First-principles data

I_S in free-standing monolayer 2H-MoS₂ by HSE06 hybrid DFT (remark: a further charge may be stable; a charge is only barely stable) -> most stable charge with Fermi level in mid gap 1 e, highest stable charge 1 e, lowest stable charge -1 e